{"compound": "Y6SbP2S3", "space_group": "P-1, #2", "system": "point defect C_S (site 2 of 2), 1 in 9", "method": "hybrid DFT (HSE06)", "near-Fermi-level density of states (DOS, window half-width ≈ 0.4 eV) [states/eV per atom]": 0.239}
{"compound": "NbTi5C6", "space_group": "P2/m", "system": "neutral C vacancy (site 1 of 4), 24-atom cell", "method": "TM", "near-Fermi-level density of states (DOS, window half-width ≈ 0.4 eV) [states/eV per atom]": 0.276}
{"compound": "BiMgBa2O6", "space_group": "Fm-3m, #225", "method": "DFT-PBEsol", "near-Fermi-level density of states (DOS, window half-width ≈ 0.4 eV) [states/eV per atom]": 0.712}
{"compound": "Au4PdSr", "space_group": "P-6m2, #187", "system": "point defect Na_Sr, 1 in 6", "method": "DFT (r2SCAN)", "remark": "doubtful", "near-Fermi-level density of states (DOS, window half-width ≈ 0.4 eV) [states/eV per atom]": 0.223}
{"compound": "MoTa4Se10", "space_group": "Cm, #8", "system": "point defect Nb_Ta (site 3 of 4), 1 in 12", "method": "DFT (r2SCAN)", "near-Fermi-level density of states (DOS, window half-width ≈ 0.4 eV) [states/eV per atom]": 0.525}
{"compound": "PdRhYCa", "space_group": "F-43m, #216", "system": "point defect Au_Pd, 1 in 8", "method": "hybrid DFT (HSE06)", "near-Fermi-level density of states (DOS, window half-width ≈ 0.4 eV) [states/eV per atom]": 0.363}
{"compound": "Rh6CaAs4", "space_group": "P-6m2, #187", "system": "point defect Sn_As (9-fold site), 1 in 12", "method": "HSE03", "near-Fermi-level density of states (DOS, window half-width ≈ 0.4 eV) [states/eV per atom]": 0.383}
{"compound": "ZnCa3O", "space_group": "R-3m, #166", "system": "point defect Al_Zn, 1 in 7", "method": "HISS", "near-Fermi-level density of states (DOS, window half-width ≈ 0.4 eV) [states/eV per atom]": 0.365}
{"compound": "Au8Cr", "space_group": "I4/mmm, #139", "method": "DFT-PBEsol", "near-Fermi-level density of states (DOS, window half-width ≈ 0.4 eV) [states/eV per atom]": 0.395, "spin polarization near the Fermi level [%]": 11.03, "largest local spin magnetic moment μ_spin [Bohr magnetons]": 3.703}
{"compound": "RuPt5Ag4Cu4", "space_group": "P1", "method": "HSEsol", "near-Fermi-level density of states (DOS, window half-width ≈ 0.4 eV) [states/eV per atom]": 0.427}
{"compound": "Sn2Rh3Ca", "space_group": "P6mm, #183", "system": "point defect Ta_Ca, 1 in 6", "method": "DFT (r2SCAN)", "near-Fermi-level density of states (DOS, window half-width ≈ 0.4 eV) [states/eV per atom]": 0.463}
{"compound": "Y8SiBi3Te4", "space_group": "R-3m, #166", "system": "neutral point defect v_Te (site 1 of 2), 32-atom cell", "method": "HISS", "near-Fermi-level density of states (DOS, window half-width ≈ 0.4 eV) [states/eV per atom]": 0.363}
{"compound": "PtLa4SeS2", "space_group": "P2/m, #10", "system": "point defect Te_Se, 1 in 4", "method": "optB88-vdW", "near-Fermi-level density of states (DOS, window half-width ≈ 0.4 eV) [states/eV per atom]": 0.613}
{"compound": "TiZr2Hf3N6", "space_group": "P-3m1, #164", "system": "point defect S_N (site 2 of 3), 1 in 24", "method": "r²SCAN+D3(BJ)", "near-Fermi-level density of states (DOS, window half-width ≈ 0.4 eV) [states/eV per atom]": 0.312}
{"compound": "TiTaSi", "space_group": "P4/mbm, #127", "method": "DFT (r2SCAN)", "near-Fermi-level density of states (DOS, window half-width ≈ 0.4 eV) [states/eV per atom]": 0.575, "arithmetic mean of the Voigt and Reuss shear moduli [GPa]": 133.5, "polycrystalline Young's modulus (Hill) [GPa]": 323.9, "elastic stiffness coefficient c11 [GPa]": 335.7, "elastic stiffness coefficient c12 [GPa]": 132.4, "elastic stiffness coefficient c13 [GPa]": 102.4}
{"compound": "ordered Ba4RhAs0.5P0.5", "space_group": "P-1, #2", "method": "DFT (LDA)", "near-Fermi-level density of states (DOS, window half-width ≈ 0.4 eV) [states/eV per atom]": 0.595}